compound; symmetry; theory; result
Sc₂MgPt₂; Immm; r²SCAN; volume 18.8 Å³/atom
CsCl-type LaHg; Pm3̄m; r²SCAN; "mean Bader basin volume (La) 25.4 Å³; mean Bader basin volume (Hg) 33.7 Å³"
V₄Mo₃Ru; Pmmm; r²SCAN; "unscreened plasma energy of free electrons 6.15 eV; least unscreened plasma energy over polarisations 5.82 eV; lowest plasmon 11.16 eV; plasmonic quality −ε1/ε2 at 633 nm 0.13; sunlight absorbed by an opaque piece 34 %; daylight through a 10 nm film 15 %"
TlSrPuCl6; P-31c; r²SCAN+U; "sizes of spin moments (with spin-orbit coupling, Pu) 4.56 μB; net spin moment (with spin-orbit coupling) 4.86 μB per formula unit"
CsICl₃; I4/mmm; r²SCAN+rVV10; formation energy -1.12 eV/atom
NaUVO6; P21/c; r²SCAN; "field gradient Vzz (Na) -0.80 ×10²¹ V/m²; field gradient's asymmetry (Na) 0.56; quadrupole coupling size (Na) 2.02 MHz; highest NQR line (Na) 1.06 MHz; field gradient Vzz (U) 91.0 ×10²¹ V/m²; field gradient's asymmetry (U) 0.32"
MgFeRu₂C; P4/mmm; r²SCAN; largest spin moment within a sphere 2.49 μB
MgFeF₆; P1̄; r²SCAN+U; "elastic constant (C24) 18.0 GPa; elastic constant (C25) -9.0 GPa; elastic constant (C26) -4.0 GPa; elastic constant (C34) -2.8 GPa; elastic constant (C35) 1.4 GPa; elastic constant (C36) -2.8 GPa"